First-principles data

* PtSSe (Se-Pt-S from the bottom) on HfS<sub>2</sub> bilayer sliding from AbC AcB to AbC BaC stacking, sites lettered from the bottom, anions in capitals, strained to a common lattice: LDA (remark: not checked against measurements; the LDA lacks long-range dispersion) E<sub>bind</sub> in the AbC AcB configuration 12.30 meV/Å²
* tetragonal TiSrO<sub>3</sub> (I4/mcm), substitutional Pt on the Ti site, charge -1, spin 1/2, about C1 symmetry, nucleus: O with 1 Ti at 1.79 Å, 1 Pt at 2.17 Å and 3 Sr at 2.54 to 2.77 Å, 2.17 Å from the atom with the most spin: r²SCAN on HSE06 geometries (remark: some of the distortion may be the host's own; in a test radical the isotropic part was over 25% off the all-electron value) ¹⁷O Fermi contact term -130 MHz, A<sub>dip</sub>(¹⁷O) (A∥ = A<sub>iso</sub> + 2A_dip) -16.6 MHz
* hexagonal GaN, Fe-As pair (Fe<sub>Ga</sub>–As<sub>N</sub>), charge 0, spin 5/2, about C3v symmetry, nucleus: Fe with 3 N at 1.95 Å and 1 As at 2.30 Å, part of the defect and with the most spin: r²SCAN on HSE06 geometries local spin population from Voronoi analysis 3.853 electrons
* the reaction Ir(EtCp)(cod)* + O* → Ir(cyclo[CCH2CH2CHCHCH2CH2CH])(EtCp)* + OH* on Ir(211), cod: 1,5-cyclooctadiene: r²SCAN+rVV10//rev-vdW-DF2 (remark: the same calculation in rev-vdW-DF2 missed its lab check; an adsorbate's ring lies on the surface, and has nearly left its metal; the barrier may be far too high, as the path may not begin at the reactant's lowest pose) activation energy relative to the separately adsorbed reactants 1.06 eV
* amorphous In-Ga-Zn-O (In:Ga:Zn = 2:1:3), hydroxyl's O at interstitial H (charge -1; with two electrons trapped on metals): r²SCAN ΔSCF (remark: a learned potential made the glass; most sites may ionize in a larger cell; some sites aren't minima in HSE06; most sites include a lasting rearrangement of the glass; most sites are probably less stable than at charge +1) 1σ spread of the O 1s core-level binding-energy shift over 29 sites 0.44 eV
* monoclinic (P21/c) Hf0.5Zr0.5O2 with La on 6.25% of the cation sites and Cl on 3.12% of the anion sites, stress-free, one quasi-random Hf15Zr15La2O62Cl2 cell: r²SCAN+rVV10 (remark: not checked against measurements) ε<sub>∞</sub> (mean) 4.80
* layered hexagonal (held flat) Al0.75Sc0.25N with O on 6.25% of the anion sites and compensating vacancies on 2.08% of the cation sites, clamped to the wurtzite phase's (0001) plane at -2% biaxial strain, one quasi-random Al35Sc12N45O3 cell: HSE06 on r²SCAN+rVV10 geometries (remark: not checked against measurements) relative energy (wurtzite film = 0) 425.7 meV per formula unit
* Sn in fcc Rh: grain-boundary diffusion, Σ9 (221)[1-10] symmetric tilt: RPBE (remark: the same calculation in r2SCAN missed its lab check) [1-10] diffusion activation energy, migration plus any defect formation 1.84 eV, [11-4] diffusion activation energy, migration plus any defect formation 2.13 eV, activation energy in the easiest direction minus the bulk value -1.33 eV, difference between grain-boundary and bulk activation energies plus segregation energy (lowest-barrier direction) -1.57 eV